Computed values

DFT (r2SCAN) predicts that Na4PaNp3N8 (R-3m) has a magnetisation of 0.29 T and a spin polarisation at Fermi level of 100 %.
DFT (r2SCAN) predicts that La3Ni2Ga3 (C2/m) has a resistivity times mean free path along worst axis of 32.0 ×10⁻¹⁶ Ω m².
DFT (r2SCAN) gives Y4SiAsSe2 (P2/m) a bulk modulus of 76 GPa.
DFT (r2SCAN) gives Mn3SnN antiperovskite (remark: metallic, and in good metals electrons carry most of the heat) a bulk over shear modulus of 1.52, a longitudinal sound speed of 4.84 km/s, a transverse sound speed of 2.86 km/s, a mean sound speed of 3.17 km/s, a Debye temperature of 395 K and a minimum lattice thermal conductivity of 1.0 W/(m K).
r2SCAN+rVV10 gives C7H3Cl2NO4 (P-1) a bulk over shear modulus of 2.16, a longitudinal sound speed of 3.57 km/s, a transverse sound speed of 1.91 km/s, a mean sound speed of 2.13 km/s, a Debye temperature of 275 K and a minimum lattice thermal conductivity of 0.77 W/(m K).
DFT (r2SCAN) gives Sc2MgGa (Fm-3m) a unscreened plasma energy of free electrons of 3.02 eV, a lowest plasmon of 13.39 eV, an interband onset of 0.54 eV, a plasmonic quality −ε1/ε2 at 633 nm of 0.23, a sunlight absorbed by an opaque piece of 45 % and a daylight through a 10 nm film of 25 %.
r2SCAN+U predicts that KFeGaF6 (C2/c) has a volume of 15.4 Å³/atom.
DFT (r2SCAN) gives RhPu2N2 (I4/mmm) a calculated band gap with spin-orbit coupling of 0.00 eV.
DFT (r2SCAN) predicts that Ce2IrPdGe4 (Amm2) has a plasma frequency of 2.96 eV, a rms Fermi velocity of 3.32 ×10⁵ m/s, a resistivity times mean free path of 20.5 ×10⁻¹⁶ Ω m², a lowest plasma frequency of 1.81 eV, a highest plasma frequency of 3.69 eV and a resistivity times mean free path along best axis of 13.3 ×10⁻¹⁶ Ω m².
DFT (r2SCAN) predicts that LiTh2Ir4Si3 (P-4m2) has an absorption of a small sphere in water (400 to 700 nm) of 11 μm²/μm³ and an absorption of a small sphere in water (700 to 1350 nm) of 4.9 μm²/μm³.
r2SCAN+U gives Fe2P2O7 (iron(II) diphosphate) (P-1) a shear modulus of 51.0 GPa, a Young's modulus of 133 GPa, a Poisson ratio of 0.30, a density of 3.85 g/cm³, a hydrostatic bulk modulus of 92.9 GPa and a universal anisotropy index of 2.0.
r2SCAN shifted to the HSE06 gap predicts that Ag2ZrSe2S (C2/m) has a refractive index at 589 nm (nearly perpendicular to the bc plane) of 3.24, a refractive index at 589 nm (along b) of 3.52 and a refractive index at 589 nm (at 8° from c) of 3.72.